DFT results

1. InB3N4 in P-43m: GFN1-xTB (tight binding) hole eff. mass (directional harmonic avg.) 1.077 m₀, G$_{H}$ 123.5 GPa, Young's modulus E in the Hill approximation 318.0 GPa, highest zone-center phonon frequency of the computed cell 891.6 1/cm, Poisson's ratio from the Hill-averaged bulk and shear moduli 0.287, empirically predicted hardness H$_{V}$ 18.65 GPa
2. hexagonal NaScCdH₆ in P-6, #174: BLYP volume per atom 11 Å³ per atom
3. In$_{4}$BiP$_{3}$ in No. 215: DFT (PBEsol) compression modulus 56 GPa
4. Sc$_{2}$ZnGa in No. 123: SG4 compression modulus 85 GPa
5. HfZr$_{2}$SiC$_{4}$ in No. 156: DFT (PBEsol) volume per atom 15 Å³ per atom
6. GeSi$_{3}$ in No. 187, using the SnSi$_{3}$ cell parameters: hybrid DFT (HSE06) softest optical mode frequency at q = 0 (negative if unstable) 77.74 1/cm
7. NaSrTlCl$_{6}$ in No. 149: MACE-MPA-0 (machine-learned potential) heat of formation -1.6 eV/atom
8. ZrGeO4 in Cmmm, -1.5% biaxial strain in the (001) plane: DFT (PBEsol) energy relative to the unstrained structure 5.994 meV atom⁻¹, mean in-plane normal stress in the tension-positive convention -5.840 GPa
9. CdZnPbO4 in Imma: GW (G₀W₀@r2SCAN) theoretical lowest direct band-gap energy E$_{dir}$ 0.611 eV
10. Fe5As in Cmmm: DFT (PBEsol) volume per atom 11 Å³ per atom
11. Ba$_{2}$Zn$_{2}$Sb$_{2}$O in No. 194: AM05+U hole eff. mass (directional harmonic avg.) 0.111 m₀
12. Al3GaC2O2 in Fmm2, -0.8% uniaxial strain along [010]: DFT (r2SCAN) largest Ga–ligand distance in the first coordination shell 1.905 Å, average lateral strain 0.233 %